Q: What does r²SCAN give for monoclinic NaAgSn2F10·2H2O(10-1) [#12]?
A: The valence band maximum below the vacuum level is 7.14 eV.

Task: estimate the r2SCAN+rVV10 result for cubic strontium bismuth oxide Sr4Bi6O19(110) [#197].
Answer: valence band maximum below the vacuum level 4.78 eV